DFT results

When non-crystalline Si$_{0.54}$Ca$_{0.37}$B$_{0.09}$O$_{0.744}$N$_{0.561}$ is calculated with r2SCAN+rVV10 (remark: a learned potential made the glass), the average bond length is 2.043 Å and the formation energy relative to the pure elements is -2.287 eV atom⁻¹.
We ran r2SCAN+rVV10 on non-crystalline Si$_{0.57}$Ba$_{0.27}$B$_{0.16}$O$_{0.582}$N$_{0.712}$ (remark: a learned potential made the glass) and found that its average bond length is 2.158 Å and its formation energy relative to the pure elements is -1.977 eV atom⁻¹.
We ran r2SCAN+rVV10 on non-crystalline 48.8SiO$_2$-22B$_2$O$_3$-29.3BaO (mol%) (remark: a learned potential made the glass) and found that its average bond length is 2.056 Å and its formation energy relative to the pure elements is -2.917 eV atom⁻¹.
We ran r2SCAN+rVV10 on non-crystalline Si$_{0.51}$B$_{0.29}$Ba$_{0.2}$O$_{1.183}$N$_{0.315}$ (remark: a learned potential made the glass) and found that its average bond length is 2.011 Å and its formation energy relative to the pure elements is -2.517 eV atom⁻¹.
When non-crystalline 72.4SiO$_2$-19.5MgO-4.3B$_2$O$_3$-3.8Al$_2$O$_3$ (mol%) is calculated with r2SCAN+rVV10 (remark: a learned potential made the glass), the average bond length is 1.706 Å and the formation energy relative to the pure elements is -2.934 eV atom⁻¹.
We ran r2SCAN+rVV10 on non-crystalline Si$_{0.68}$Mg$_{0.26}$B$_{0.06}$O$_{0.452}$N$_{0.839}$ (remark: a learned potential made the glass) and found that its average bond length is 1.818 Å and its formation energy relative to the pure elements is -1.700 eV atom⁻¹.
We ran r2SCAN+rVV10 on non-crystalline 20.9B$_2$O$_3$-39.2SiO$_2$-34.2CaO-5.7Al$_2$O$_3$ (mol%) (remark: a learned potential made the glass) and found that its average bond length is 1.877 Å and its formation energy relative to the pure elements is -2.985 eV atom⁻¹.
We ran r2SCAN+rVV10 on non-crystalline Si$_{0.36}$B$_{0.26}$Al$_{0.24}$Ca$_{0.14}$O$_{0.98}$N$_{0.42}$ (remark: a learned potential made the glass) and found that its average bond length is 1.829 Å and its formation energy relative to the pure elements is -2.405 eV atom⁻¹.